Calculated properties

HSE06 gives a nearest-neighbor Ga_{As}–Zn_{Ga} pair in ZB GaAs (charge 0, spin 1/2, about Cs symmetry, nucleus: As with 4 Ga at 2.46 to 2.48 Å, 3.77 Å from the atom with the most spin, mean of 2 alike) (remark: probably depends on the cell's size) a quadrupole coupling eQVzz/h of ⁷⁵As of 22.8 MHz, a field-gradient asymmetry η of 0.45, a net spin on the atom (in its Voronoi cell) of 0.030 electrons, a net s spin on the atom (in its PAW sphere) of 0.001 electrons, a net p spin on the atom (in its PAW sphere) of 0.016 electrons and a net d spin on the atom (in its PAW sphere) of 0.001 electrons. r²SCAN on HSE06 geometries gives a nearest-neighbor As_{N}–H_{i} pair in hexagonal GaN (charge 0, spin 1/2, about Cs symmetry, nucleus: As with 4 Ga at 2.27 to 2.30 Å, part of the defect, 3.21 Å from the atom with the most spin) (remark: this charge is never the stable one; the sign means little, as η is near 1) a quadrupole coupling eQVzz/h of ⁷⁵As of 13.3 MHz.